First-principles data

DFT (PBEsol) predicts that ordered Si0.5Ge0.4Sn0.1 [R3m, No. 160] (external pressure of 1 GPa) has a DOS within ~0.2 eV of EF of 0.099 states/eV per atom.